Simulation summary

crystal	system	theory	remark	d_min(O–Mo), adsorbate O to surface Mo [Å]	length of the longest Mo-C bond within the adsorbed species [Å]	r_max(C–C), adsorbate-internal bonds [Å]	length of the longest C-O bond within the adsorbed species [Å]
Mo(CH2CHCH2)Cp(CO)2 adsorbed on Mo(321) precovered with 10.8 O per nm²	1.67 nm² cell	rev-vdW-DF2	an adsorbed state may be short-lived; it may split as it lands	2.38	2.41	1.43	1.19